Simulation summary

Q: What does scalar-relativistic MP2 give for an isolated system of one neutral indium atom and one neutral tin atom (head-on impact, CM-frame energies, lowest electronic state obtained) (remark: not checked against measurements)?
A: The r$_{min}$ at 1 eV is 2.099 Å, the r$_{min}$ at 3 eV is 1.969 Å, the r$_{min}$ at 10 eV is 1.750 Å, the r$_{min}$ at 30 eV is 1.507 Å and the r$_{min}$ at 100 eV is 1.234 Å.

Task: estimate the scalar-relativistic CCSD(T) result for an isolated pair of neutral Ar and Co atoms (lowest electronic state found, head-on collision, by centre-of-mass energy) (remark: not checked against measurements).
Answer: r$_{min}$ at 1 eV 2.176 Å, r$_{min}$ at 30 eV 1.189 Å, r$_{min}$ at 100 eV 0.902 Å, r$_{min}$ at 300 eV 0.692 Å and r$_{min}$ at 1000 eV 0.4887 Å

Q: What does scalar-relativistic CCSD(T) give for an isolated pair of neutral V and In atoms (lowest electronic state found, head-on collision, by centre-of-mass energy) (remark: not checked against measurements)?
A: The r$_{min}$ at 3000 eV is 0.4226 Å.

Q: What does scalar-relativistic r²SCAN give for an isolated pair of neutral Sn and Os atoms (lowest electronic state found, head-on collision, by centre-of-mass energy) (remark: not checked against measurements; lacks spin-orbit coupling, which matters here)?
A: The r$_{min}$ at 1 eV is 1.946 Å, the r$_{min}$ at 3 eV is 1.880 Å, the r$_{min}$ at 10 eV is 1.731 Å, the r$_{min}$ at 30 eV is 1.520 Å and the r$_{min}$ at 100 eV is 1.245 Å.

Task: estimate the scalar-relativistic r²SCAN result for an isolated pair of neutral Na and Ir atoms (lowest electronic state found, head-on collision, by centre-of-mass energy) (remark: not checked against measurements).
Answer: r$_{min}$ at 300 eV 0.757 Å, r$_{min}$ at 1000 eV 0.535 Å and r$_{min}$ at 3000 eV 0.3684 Å

Q: What does scalar-relativistic Hartree-Fock give for an isolated system of one neutral zirconium atom and one neutral mercury atom (head-on impact, CM-frame energies, lowest electronic state obtained) (remark: not checked against measurements)?
A: The r$_{min}$ at 1000 eV is 0.733 Å and the r$_{min}$ at 3000 eV is 0.533 Å.

Q: What does scalar-relativistic Hartree-Fock give for an isolated pair of neutral Ba and Tl atoms (lowest electronic state found, head-on collision, by centre-of-mass energy) (remark: not checked against measurements; lacks spin-orbit coupling, which matters here)?
A: The r$_{min}$ at 1 eV is 2.642 Å, the r$_{min}$ at 3 eV is 2.388 Å, the r$_{min}$ at 10 eV is 2.033 Å, the r$_{min}$ at 30 eV is 1.687 Å and the r$_{min}$ at 100 eV is 1.335 Å.

Task: estimate the scalar-relativistic LDA result for an isolated system of one neutral nitrogen atom and one neutral iridium atom (head-on impact, CM-frame energies, lowest electronic state obtained) (remark: not checked against measurements).
Answer: r$_{min}$ at 300 eV 0.664 Å, r$_{min}$ at 1000 eV 0.4659 Å and r$_{min}$ at 3000 eV 0.3143 Å

Task: estimate the scalar-relativistic MP2 result for an isolated system of one neutral tungsten atom and one neutral lead atom (head-on impact, CM-frame energies, lowest electronic state obtained) (remark: not checked against measurements; lacks spin-orbit coupling, which matters here; less sure, as one determinant describes the pair poorly).
Answer: r$_{min}$ at 1 eV 2.086 Å, r$_{min}$ at 3 eV 2.003 Å and r$_{min}$ at 10 eV 1.816 Å

Q: What does scalar-relativistic CCSD(T) give for an isolated system of one neutral calcium atom and one neutral lead atom (head-on impact, CM-frame energies, lowest electronic state obtained) (remark: not checked against measurements; lacks spin-orbit coupling, which matters here)?
A: The r$_{min}$ at 1 eV is 2.351 Å, the r$_{min}$ at 3 eV is 2.161 Å, the r$_{min}$ at 10 eV is 1.826 Å, the r$_{min}$ at 30 eV is 1.508 Å and the r$_{min}$ at 100 eV is 1.174 Å.

Q: What does scalar-relativistic r²SCAN give for an isolated pair of neutral Ni and Ga atoms (lowest electronic state found, head-on collision, by centre-of-mass energy) (remark: not checked against measurements)?
A: The r$_{min}$ at 1000 eV is 0.546 Å and the r$_{min}$ at 3000 eV is 0.3862 Å.

Q: What does scalar-relativistic Hartree-Fock give for an isolated system of one neutral rhodium atom and one neutral osmium atom (head-on impact, CM-frame energies, lowest electronic state obtained) (remark: not checked against measurements)?
A: The r$_{min}$ at 300 eV is 0.958 Å, the r$_{min}$ at 1000 eV is 0.729 Å and the r$_{min}$ at 3000 eV is 0.536 Å.

Q: What does scalar-relativistic Hartree-Fock give for an isolated system of one neutral scandium atom and one neutral hafnium atom (head-on impact, CM-frame energies, lowest electronic state obtained) (remark: not checked against measurements; lacks spin-orbit coupling, which matters here)?
A: The r$_{min}$ at 3 eV is 2.038 Å, the r$_{min}$ at 10 eV is 1.667 Å, the r$_{min}$ at 30 eV is 1.380 Å and the r$_{min}$ at 100 eV is 1.083 Å.

Task: estimate the scalar-relativistic MP2 result for an isolated system of one neutral boron atom and one neutral hafnium atom (head-on impact, CM-frame energies, lowest electronic state obtained) (remark: not checked against measurements).
Answer: r$_{min}$ at 1000 eV 0.4116 Å and r$_{min}$ at 3000 eV 0.2683 Å

Task: estimate the scalar-relativistic r²SCAN result for an isolated pair of neutral Ne and Ag atoms (lowest electronic state found, head-on collision, by centre-of-mass energy) (remark: not checked against measurements).
Answer: r$_{min}$ at 1000 eV 0.4886 Å and r$_{min}$ at 3000 eV 0.3204 Å

Task: estimate the scalar-relativistic MP2 result for an isolated system of one neutral nickel atom and one neutral tellurium atom (head-on impact, CM-frame energies, lowest electronic state obtained) (remark: not checked against measurements; less sure, as one determinant describes the pair poorly).
Answer: r$_{min}$ at 1 eV 1.790 Å and r$_{min}$ at 3 eV 1.698 Å

Task: estimate the scalar-relativistic PBE0 result for an isolated system of one neutral osmium atom and one neutral lead atom (head-on impact, CM-frame energies, lowest electronic state obtained) (remark: not checked against measurements; lacks spin-orbit coupling, which matters here).
Answer: r$_{min}$ at 1 eV 2.028 Å, r$_{min}$ at 3 eV 1.952 Å, r$_{min}$ at 10 eV 1.793 Å, r$_{min}$ at 30 eV 1.575 Å and r$_{min}$ at 100 eV 1.295 Å

Task: estimate the scalar-relativistic PBE0 result for an isolated system of one neutral rubidium atom and one neutral lutetium atom (head-on impact, CM-frame energies, lowest electronic state obtained) (remark: not checked against measurements).
Answer: r$_{min}$ at 1000 eV 0.683 Å and r$_{min}$ at 3000 eV 0.505 Å

Q: What does scalar-relativistic PBE0 give for an isolated system of one neutral chromium atom and one neutral molybdenum atom (head-on impact, CM-frame energies, lowest electronic state obtained) (remark: not checked against measurements)?
A: The r$_{min}$ at 1 eV is 1.622 Å, the r$_{min}$ at 3 eV is 1.519 Å, the r$_{min}$ at 10 eV is 1.367 Å, the r$_{min}$ at 30 eV is 1.200 Å, the r$_{min}$ at 100 eV is 0.989 Å and the r$_{min}$ at 300 eV is 0.794 Å.

Task: estimate the scalar-relativistic MP2 result for an isolated system of one neutral bromine atom and one neutral antimony atom (head-on impact, CM-frame energies, lowest electronic state obtained) (remark: not checked against measurements).
Answer: r$_{min}$ at 1 eV 1.965 Å, r$_{min}$ at 3 eV 1.881 Å, r$_{min}$ at 10 eV 1.706 Å, r$_{min}$ at 30 eV 1.478 Å, r$_{min}$ at 100 eV 1.182 Å and r$_{min}$ at 300 eV 0.924 Å

Q: What does scalar-relativistic LDA give for an isolated system of one neutral niobium atom and one neutral barium atom (head-on impact, CM-frame energies, lowest electronic state obtained) (remark: not checked against measurements)?
A: The r$_{min}$ at 1000 eV is 0.709 Å and the r$_{min}$ at 3000 eV is 0.509 Å.

Task: estimate the scalar-relativistic Hartree-Fock result for an isolated pair of neutral Na and Sn atoms (lowest electronic state found, head-on collision, by centre-of-mass energy) (remark: not checked against measurements).
Answer: r$_{min}$ at 1 eV 2.157 Å, r$_{min}$ at 3 eV 1.935 Å, r$_{min}$ at 10 eV 1.591 Å, r$_{min}$ at 30 eV 1.281 Å, r$_{min}$ at 100 eV 0.999 Å and r$_{min}$ at 300 eV 0.752 Å

Task: estimate the scalar-relativistic ωB97M-V result for an isolated pair of neutral Ar and Pb atoms (lowest electronic state found, head-on collision, by centre-of-mass energy) (remark: not checked against measurements; lacks spin-orbit coupling, which matters here).
Answer: r$_{min}$ at 1 eV 2.389 Å, r$_{min}$ at 3 eV 2.114 Å, r$_{min}$ at 10 eV 1.789 Å, r$_{min}$ at 30 eV 1.486 Å and r$_{min}$ at 100 eV 1.157 Å

Q: What does scalar-relativistic ωB97M-V give for an isolated system of one neutral strontium atom and one neutral xenon atom (head-on impact, CM-frame energies, lowest electronic state obtained) (remark: not checked against measurements)?
A: The r$_{min}$ at 1000 eV is 0.705 Å and the r$_{min}$ at 3000 eV is 0.4965 Å.